Computed values

Within MACE-MPA-0+D3(BJ) (machine-learned potential), SrO$_2$ (Immm, No. 71) (ε_[100] = -2%, uniaxial) is found to have an energy relative to the unstrained cell of 1.844 meV/atom and a uniaxial stress, positive in tension of -1.925 GPa.

Within SevenNet-0 (machine-learned potential), TiNbGa6 (P4/mmm) (remark: without LO-TO splitting) is found to have a highest zone-center phonon frequency of 246 cm⁻¹.

Au$_2$S (Pn$\bar{3}$m, No. 224) (pressure: 4 GPa) was studied in GW (G₀W₀@PBEsol), where its theoretical smallest direct gap equals 2.569 eV.

K2LaYO4 (P2/m) was studied in HSE06, where its formation energy equals -2.76 eV per atom.

Cd$_3$SSe$_2$ (I$\bar{4}$m2, No. 119) was studied in HSE06, where its theoretical band gap equals 1.63 eV.

MgPd$_5$P (P4/mmm, No. 123) was studied in MS-B86bl, where its volume equals 15.0 Å³ per atom.

SrPtSn$_2$Si (I4mm, No. 107) was studied in HSE06, where its density of states within about 0.2 eV of the Fermi level equals 0.215 states/eV per atom.

Within r2SCAN+rVV10, inverse Heusler Mn2NiGa (F-43m) is found to have a formation energy of -0.21 eV per atom.

Within r²SCAN, TiNb$_4$CN$_4$ (P3m1, No. 156) is found to have a theoretical band gap of 0.00 eV.

Hf$_2$GePtS$_8$ (C2/m, No. 12) was studied in r²SCAN, where its mean electron effective mass equals 0.40 electron masses.

Within PET-OMAD-S (machine-learned potential), Al$_6$P$_2$AsSb$_3$ (P3m1, No. 156) is found to have a bulk modulus of 62 GPa.

Within GGA-PBEsol, NbHfCN (I$\bar{4}$m2, No. 119) is found to have a formation energy of -1.21 eV per atom.

Within r²SCAN, Fe$_4$Co$_2$Al$_3$Si$_3$ (Imm2, No. 44) is found to have a density of 6.599 g/cm³, a mean distance to the nearest neighbour of 2.385 Å, a lattice constant a of 3.917 Å, a lattice constant b of 11.75 Å, a lattice constant c of 5.540 Å and a mean distance from Co to its 8 nearest neighbours of 2.407 Å.

Within PET-OMAD-S (machine-learned potential), ordered Mg$_{0.25}$Cd$_{0.75}$Se (P$\bar{4}$3m, No. 215) is found to have a mean lattice thermal conductivity at 300 K of 4.868 W/(m K) and a mean lattice thermal conductivity at 300 K with a single isotope of each element of 4.952 W/(m K).

Within r²SCAN, Ba$_2$LaZrO$_6$ (C2/m, No. 12) (ε_[010] = -2.4%, uniaxial) is found to have a lowest optical phonon at the zone centre (negative if imaginary) of 71.35 cm⁻¹.

Within r2SCAN+SOC, BaMgCu$_2$P$_2$ (P$\bar{3}$m1, No. 164) is found to have a density of states within about 0.2 eV of the Fermi level of 0.081 states/eV per atom.

Within WC, Ag2AlBSe4 (I-4) (remark: doubtful: it includes the strain energy of another functional's geometry) is found to have a formation energy of -0.31 eV per atom.

Within GGA-PBEsol, BaGe$_2$F$_6$ (Immm, No. 71) is found to have a lowest optical phonon at the zone centre (negative if imaginary) of -137.8 cm⁻¹, a mean electronic relative permittivity of 3.216 and a long-wavelength refractive index (mean over directions) of 1.793.

MgCu$_2$SiSe$_4$ (Pmn2$_1$, No. 31) (uniaxial ε_[010] = +2.4%, ε$_⊥$ = 0) was studied in r²SCAN, where its mean distance to the nearest neighbour equals 2.372 Å, its shortest distance from Mg to its first shell of neighbours equals 2.581 Å and its longest distance from Mg to its first shell of neighbours equals 2.624 Å.

Within r²SCAN, Sr$_3$Ca$_5$N$_4$Se (Cm, No. 8) (remark: doubtful: the cell and its end members may not have kept one structure) is found to have an energy of mixing from Ca8N4Se and Sr8N4Se in the F-43m structure of -13.88 meV/atom.

Ag$_5$Cu$_3$ (P4/mmm, No. 123) (ε_[110] = -1.5%, uniaxial) was studied in GGA-PBEsol, where its lowest optical phonon at the zone centre (negative if imaginary) equals 49.86 cm⁻¹.

Within LDA, Pt$_2$Cu$_3$Ag$_3$ (Fmmm, No. 69) is found to have a density of states within about 0.4 eV of the Fermi level of 0.383 states/eV per atom.

Within GGA-PBEsol, Au$_2$Ag$_2$In (C2/m, No. 12) is found to have a volume of 17.6 Å³ per atom.

Within PET-OMat-S (machine-learned potential), YGaN$_2$ (P3m1, No. 156) (with the lattice vectors of YAlN$_2$) is found to have an elastic constant C44 of 14.52 GPa, a Poisson's ratio (Hill average) of 0.411, a longitudinal speed of sound in a polycrystal of 5.618 km/s, a transverse speed of sound in a polycrystal of 2.184 km/s and an elastic Debye temperature of 302.4 K.